With B3LYP-D4/C-PCM with 12 explicit outer waters, we obtain for [SiF₂(OH)₃]⁻(aq) (trigonal bipyramidal, singlet) a Si–F bond length (avg.) of 1.737 angstrom, a d_avg(Si–OH) of 1.674 angstrom, a number of H-bonds donated to outer-shell waters of 3 and a number of H-bonds accepted by the solute from the outer waters of 6. Calculations on aqueous [SiF5(OH)]²⁻ (octahedral, singlet) with B3LYP-D4/C-PCM with 12 explicit outer waters yield a Si–F bond length (avg.) of 1.722 angstrom, a d_avg(Si–OH) of 1.738 angstrom, a number of H-bonds donated to outer-shell waters of 1 and a number of H-bonds accepted by the solute from the outer waters of 8.